Calculated properties

* monoclinic ZrO2 (P21/c), vacancy of O, on the O site with 3 Zr neighbours at a mean 2.09 Å, net spin 0 μB at charge +2 and 1 μB at charge +1: HISS (remark: the host also self-traps holes; such values missed their lab check) full width at half maximum of the emission band at 0 K for hole capture at charge +1 0.56 eV
* LuSi (Cmcm), off-center N on the Si site: r²SCAN point-defect relaxation volume from a 192-site supercell calculation -1.8 Å^3, distance from the point-defect atom to the closest lutetium atom 2.11 Å, off-center displacement of the N defect atom 0.93 Å, Bader net charge of the nitrogen atom forming the defect -1.84 e
* clean Mo(110) surface, inhibitor layer of pyrrole (bound by pyrrole → C4H4N* + ½ H2), simulation cell cross-section 1.54 nm²: rev-vdW-DF2//r²SCAN+rVV10 (remark: r2SCAN+rVV10 missed its lab check on layers' densities and losses; the full layer is unfavourable at 200 °C and 100 Pa) areal density at saturation (limit: no sites left, or further molecules bound more than 2.0 eV less strongly than the first) 4.6 molecules per nm²
* CH3CH2CH2 adsorbed on Al-terminated Al3Ti(110): optB88-vdW//rev-vdW-DF2 (remark: the same calculation in rev-vdW-DF2 missed its lab check) E_f (vs. CH4(g), H2(g)) 1.67 eV